Ba3 Mg1 O1 in Pm-3m by SevenNet-0 (machine-learned potential) -> isotropic aggregate V_P 3.493 km/s, transverse acoustic velocity v_T in polycrystalline form 1.694 km/s, θ_D^el 171.7 K